Computed values

formula & system & functional & remark & stable charge across the gap of 4H-SiC [e] \\
\hline
C occupying one Si site near the interface between (11-20)-oriented 4H-SiC and its SiO2 overlayer & 2.3 Å into the 4H-SiC from interface 1, at a site bonded to 4 C & HSE06 hybrid DFT & one site in one model; shallow levels aren't counted & 0.00 \\